KTaN2 (space group R-3m) by r2SCAN+rVV10 => net magnetization 0.00 Bohr magnetons per atom